First-principles data

When MgGa2GeN4 (space group I-42m) is calculated with PET-MAD-S 1.6 (machine-learned potential), the lowest optical phonon at the zone centre (negative if imaginary) is 207.5 cm⁻¹.